DFT results

We ran LAK on r2SCAN geometries on a Zn atom (neighbours O at 1.93, 1.98, 2.02 and 2.40 Å; nearest metal Zn at 2.98 Å; 2.41 Å from the defect) at interstitial H (charge +1; as a hydroxyl; nearest metals Zn at 2.3 Å, Zn at 2.4 Å, Zn at 2.5 Å, Zn at 2.6 Å and Zn at 3.1 Å) in indium zinc oxide (amorphous, 1 In per 5 Zn) (remark: such values missed their lab check; a learned potential made the glass) and found that its ⁶⁷Zn quadrupole coupling C_Q (eQV_zz/h) is 32.7 MHz and its EFG asymmetry parameter η is 0.64.